r2SCAN gives the vacancy–carbon complex (VB–CAs) in cubic boron arsenide (charge 0, C3v symmetry, local vibrational mode: the 4th highest of 5, in a phonon gap) (remark: another spin is lower in r2SCAN) a mode kinetic energy fraction on the defect C of 0.51, a fraction of the mode's kinetic energy on a B atom 1.62 Å from the defect's C atom (largest fraction among 3 such atoms) of 0.12, a mode KE fraction on one B at 1.62 Å from defect C (2nd highest of 3 values) of 0.12, a squared amplitude of the normalised mass-weighted eigenvector on a B atom 1.62 Å from the defect C, 3rd largest of 3 such values of 0.12 and an angular deviation from ⟨111⟩ of the motion of the carbon atom in the defect of 1 degrees.
r2SCAN predicts that the fluorine–boron complex (F_i–B_Ga) in wurtzite gallium(III) nitride (charge -1, C3v symmetry, local vibrational mode: the 5th highest of 7, 2-fold degenerate) (remark: may lie within the host's longitudinal optical band) has a mode kinetic energy fraction on the defect B of 0.39, a fractional contribution to the kinetic energy of the mode from one nitrogen atom located 1.62 Å from the defect boron of 0.08, a fraction of the mode's kinetic energy on an N atom 1.63 Å from the defect's B (larger fraction of 2 such atoms) of 0.07 and a fraction of the mode's kinetic energy on an N atom 1.63 Å from the defect's B (smaller fraction of 2 such atoms) of 0.07.
r2SCAN predicts that the oxygen–phosphorus complex (O_i–P_Si) in 4H-silicon carbide [P63mc] (4H polytype, charge -1, Cs symmetry, local vibrational mode: the highest of 5, mostly of atoms other than the defect's O and P, in a phonon gap) has a fraction of the mode's kinetic energy on a C atom 1.91 Å from the defect's P atom of 0.60.
r2SCAN predicts that a phosphorus interstitial (P_i) in zinc blende indium(III) phosphide [F-43m] (charge +1, Cs symmetry, local vibrational mode: the 5th highest of 7 found about its light atoms, mostly of atoms other than the defect's P, in a phonon gap) has a fraction of the mode's kinetic energy on one P atom 2.23 Å from the defect P (larger fraction of 2 such atoms) of 0.39, a fraction of the mode's kinetic energy on a P atom 2.23 Å from the defect P (smaller fraction of 2 such atoms) of 0.38, a fractional contribution of a nearby indium atom to the kinetic energy of the mode (greater of 2 such contributions) of 0.03, a squared amplitude of the normalized mass-weighted eigenvector on a nearby In atom (smaller value of 2 such atoms) of 0.03 and a squared amplitude of the normalized mass-weighted eigenvector on a P atom close to the defect of 0.03.
r2SCAN gives the phosphorus–oxygen complex (PSe–OSe) in 2H-tungsten diselenide [P63/mmc] (2H polytype, at the measured lattice, charge 0, C1 symmetry, local vibrational mode: the 3rd highest of 7) a mode kinetic energy fraction on the defect O of 0.96, a fraction of the mode's kinetic energy on a W atom 2.07 Å from the defect's O atom of 0.02 and a vibration angle of the defect's O atom with respect to the c-axis of 87 degrees.
r2SCAN gives the hydrogen–yttrium complex (H_i–Y_Hf) in HfO2 (hafnia) [Pca21] (charge +1, C1 symmetry, local vibrational mode: the highest of 2, mainly a stretch of O-H) a mode kinetic energy fraction on the defect H of 0.94 and a fractional contribution to the kinetic energy of the mode from one oxygen atom located 0.97 Å from the defect hydrogen of 0.06.
r2SCAN gives the nitrogen–boron complex (N_i–B_Al) in w-aluminum nitride (charge +3, Cs symmetry, local vibrational mode: the 5th highest of 5, mostly of atoms other than the defect's N and B, in a phonon gap) (remark: the structure may be metastable in r2SCAN) a fraction of the mode's kinetic energy on an N atom 1.45 Å from the defect's B (larger fraction of 2 such atoms) of 0.16, a fraction of the mode's kinetic energy on an N atom 1.45 Å from the defect's B (smaller fraction of 2 such atoms) of 0.12, a fractional contribution of a nearby aluminum atom to the kinetic energy of the mode (greater of 2 such contributions) of 0.10, a fraction of the mode's kinetic energy on one N atom 1.35 Å from the defect N atom of 0.09, a mode kinetic energy fraction on the defect B of 0.07 and a squared amplitude of the normalized mass-weighted eigenvector on a nearby Al atom (smaller value of 2 such atoms) of 0.06.
r2SCAN predicts that the zinc–nitrogen complex (ZnGa–NO) in β-gallium(III) oxide [C2/m] (charge +3, at a 4-fold site of Ga and a 3-fold site of O, C1 but nearly Cs symmetry, local vibrational mode: the highest of 2) has a mode kinetic energy fraction on the defect N of 0.60, a fraction of the mode's kinetic energy on an O atom 1.38 Å from the defect's N (larger fraction of 2 such atoms) of 0.20 and a fraction of the mode's kinetic energy on an O atom 1.38 Å from the defect's N (smaller fraction of 2 such atoms) of 0.19.
r2SCAN gives C on O's site next to N on O's site in α-Al2O3 [R-3c] (charge 0, C1 symmetry, local vibrational mode: the only one) a mode kinetic energy fraction on the defect C of 0.63, a mode kinetic energy fraction on the defect N of 0.12, a fractional contribution to the kinetic energy of the mode from one aluminum atom located 1.93 Å from the defect carbon of 0.08, a fractional contribution to the kinetic energy of the mode from one aluminum atom located 1.83 Å from the defect nitrogen of 0.07 and a vibration angle of the defect's C atom with respect to the c-axis of 41 degrees.
r2SCAN gives the hydrogen–hydrogen complex (H_i–H_i) in romarchite (stannous oxide) (charge +2, C1 symmetry, local vibrational mode: the 2nd highest of 6, mainly a stretch of O-H) (remark: the structure may be metastable in r2SCAN) a modal KE fraction on the defect H with the larger d_min(H–O) of 0.94, a fractional contribution to the kinetic energy of the mode from one oxygen atom located 0.99 Å from the defect hydrogen of 0.06 and an angle of the vibration direction to the c-axis for the defect's hydrogen atom with the greater distance to its nearest oxygen neighbor of 42 degrees.
r2SCAN gives the yttrium–carbon complex (YZr–CO) in monoclinic zirconium dioxide [P21/c] (charge +3, at a 3-fold site of O, C1 symmetry, local vibrational mode: the highest of 3, mainly a stretch of O-C) a mode kinetic energy fraction on the defect C of 0.61, a fractional contribution to the kinetic energy of the mode from one oxygen atom located 1.30 Å from the defect carbon of 0.33 and a fractional contribution to the kinetic energy of the mode from one oxygen atom located 1.32 Å from the defect carbon of 0.06.
r2SCAN gives the hydrogen–vacancy complex (H_i–Va_Sc) in cubic scandia (charge -2, C1 symmetry, local vibrational mode: the highest of 3, mainly a stretch of O-H) a mode kinetic energy fraction on the defect H of 0.94, a fractional contribution to the kinetic energy of the mode from one oxygen atom located 0.98 Å from the defect hydrogen of 0.06 and an angular deviation from ⟨111⟩ of the motion of the hydrogen atom in the defect of 13 degrees.
r2SCAN predicts that C on As's site next to interstitial H in zinc-blende AlAs [F-43m] (charge -2, C2v symmetry, local vibrational mode: the 9th highest of 14, mostly of atoms other than the defect's H and C, in a phonon gap) has a fractional contribution of a nearby arsenic atom to the kinetic energy of the mode (greater of 2 such contributions) of 0.04 and a squared amplitude of the normalized mass-weighted eigenvector on a nearby As atom (smaller value of 2 such atoms) of 0.04.
r2SCAN gives the vacancy–nitrogen complex (VO–NO) in rutile germania [P42/mnm] (charge -1, C1 symmetry, local vibrational mode: the only one) a mode kinetic energy fraction on the defect N of 0.82, a squared amplitude of the normalized mass-weighted eigenvector on an O atom close to the defect of 0.10 and a vibration angle of the defect's N atom with respect to the c-axis of 88 degrees.
r2SCAN predicts that the fluorine–boron complex (FO–BMg) in rock salt magnesia (charge -1, C1 but nearly Cs symmetry, local vibrational mode: the only one, mainly a stretch of O-B) has a mode kinetic energy fraction on the defect B of 0.51, a fractional contribution to the kinetic energy of the mode from one oxygen atom located 1.42 Å from the defect boron of 0.47 and an angular deviation from ⟨110⟩ of the motion of the boron atom in the defect of 17 degrees.
r2SCAN gives the carbon–germanium complex (C_i–Ge_C) in cubic diamond (carbon) (charge -1, Cs symmetry, local vibrational mode: the 3rd highest of 5 found about its light atoms, mostly of atoms other than the defect's C) (remark: the defect has a further local mode, which wasn't calculated) an E_kin(atom)/E_kin(mode) for one C at 1.40 Å from the defect C of 0.33, a fraction of the mode's kinetic energy on a nearby C atom (largest contribution among 4 such atoms) of 0.25, a modal KE fraction (nearby C, 2nd highest value of 4) of 0.12, an E_kin(atom)/E_kin(mode) for one C at 1.32 Å from the defect C of 0.09, a modal KE fraction (nearby C, 3rd highest value of 4) of 0.08 and a mode kinetic energy fraction on the 4th-largest contributor of 4 nearby C atoms of 0.03.
r2SCAN predicts that the hydrogen–indium complex (H_i–In_Zn) in zinc blende ZnSe (charge 0, C3v symmetry, local vibrational mode: the 2nd highest of 2, a bend or wag of H across its bond to In, 2-fold degenerate) has a mode kinetic energy fraction on the defect H of 0.98.
r2SCAN predicts that the silicon–nitrogen complex (SiY–NO) in C-type yttria (charge +1, C1 symmetry, local vibrational mode: the 3rd highest of 5, shared by the defect's Si and N) has a mode kinetic energy fraction on the defect Si of 0.38, a fraction of the mode's kinetic energy on an O atom 1.69 Å from the defect's Si (larger fraction of 2 such atoms) of 0.31, a mode kinetic energy fraction on the defect N of 0.13, a fraction of the mode's kinetic energy on an O atom 1.69 Å from the defect's Si (smaller fraction of 2 such atoms) of 0.12 and an angular deviation from ⟨100⟩ of the motion of the silicon atom in the defect of 22 degrees.
r2SCAN predicts that the silicon–silicon complex (SiGa–SiGa) in cubic gallium(III) phosphide (charge +1, C2v symmetry, local vibrational mode: the highest of 6, shared by the defect's Si and Si) has a proportion of the vibrational mode's kinetic energy carried by the other atom of the defect's Si pair of 0.31, a fraction of the mode's kinetic energy on one of the two Si atoms of the defect of 0.21, a fraction of the mode's kinetic energy on a P atom 2.28 Å from the defect's Si atom (largest fraction among 4 such atoms) of 0.14, a mode KE fraction on one P at 2.28 Å from defect Si (2nd highest of 4 values) of 0.12, a squared amplitude of the normalised mass-weighted eigenvector on a P atom 2.28 Å from the defect Si, 3rd largest of 4 such values of 0.09 and a fraction of the mode's kinetic energy on a P atom 2.28 Å from the defect's Si atom (4th largest fraction among 4 such atoms) of 0.09.
r2SCAN gives Mo on W's site next to interstitial H in 2H-WS2 [P63/mmc] (2H polytype, at the measured lattice, charge 0, Cs symmetry, local vibrational mode: the 2nd highest of 4, a bend or wag of H across its bond to S) a mode kinetic energy fraction on the defect H of 0.96, a fractional contribution to the kinetic energy of the mode from one sulfur atom located 1.40 Å from the defect hydrogen of 0.04 and a vibration angle of the defect's H atom with respect to the c-axis of 43 degrees.
r2SCAN predicts that Cl on Te's site next to Na on Cd's site in zinc-blende CdTe [F-43m] (charge 0, C3v symmetry, local vibrational mode: the highest of 2, shared by the defect's Cl and Na) (remark: the cell may be too small) has a mode kinetic energy fraction on the defect Na of 0.72, a mode kinetic energy fraction on the defect Cl of 0.24 and an angular deviation from ⟨111⟩ of the motion of the sodium atom in the defect of 0 degrees.
r2SCAN gives the silicon–arsenic complex (SiGa–AsGa) in zinc blende gallium(III) arsenide [F-43m] (charge +1, Cs symmetry, local vibrational mode: the highest of 3, mainly a stretch of As-Si) (remark: the cell may be too small) a mode kinetic energy fraction on the defect Si of 0.81, a fractional contribution to the kinetic energy of the mode from one arsenic atom located 2.34 Å from the defect silicon of 0.13, a fractional contribution to the kinetic energy of the mode from one arsenic atom located 2.37 Å from the defect silicon of 0.03 and an angular deviation from ⟨111⟩ of the motion of the silicon atom in the defect of 9 degrees.
r2SCAN gives the germanium–aluminum complex (GeLa–AlLa) in hexagonal lanthana [P-3m1] (charge -1, C1 but nearly Cs symmetry, local vibrational mode: the highest of 4, mainly a stretch of O-Al) a fractional contribution to the kinetic energy of the mode from one oxygen atom located 1.77 Å from the defect aluminum of 0.51, a mode kinetic energy fraction on the defect Al of 0.41, a fractional contribution to the kinetic energy of the mode from one oxygen atom located 1.79 Å from the defect aluminum of 0.02 and a vibration angle of the defect's Al atom with respect to the c-axis of 65 degrees.
r2SCAN predicts that In on Ge's site next to P on Ge's site in diamond-cubic Ge [Fd-3m] (at the measured lattice, charge 0, C3v symmetry, local vibrational mode: the highest of 2, 2-fold degenerate) has a mode kinetic energy fraction on the defect P of 0.78, a fraction of the mode's kinetic energy on a Ge atom 2.39 Å from the defect's P atom (largest fraction among 3 such atoms) of 0.07, a mode KE fraction on one Ge at 2.39 Å from defect P (2nd highest of 3 values) of 0.07 and a squared amplitude of the normalised mass-weighted eigenvector on a Ge atom 2.39 Å from the defect P, 3rd largest of 3 such values of 0.07.